DFT results

- monoclinic ordered Sn0.5Ge0.25Si0.25O2 (P2/m), (001) biaxial strain, ε = +4.5%: HSE06@PBE computed min. direct gap 2.683 eV
- sodium hexachloroniobate, 2D form: GGA-PBEsol computed min. direct gap 2.334 eV